Computed values

Within r²SCAN+rVV10, C on S's site beside C on S's site across the layer in free-standing monolayer 2H-WS2 (remark: not checked against measurements) is found to have a binding energy (positive if they attract) (between neutral defects) of 0.51 eV.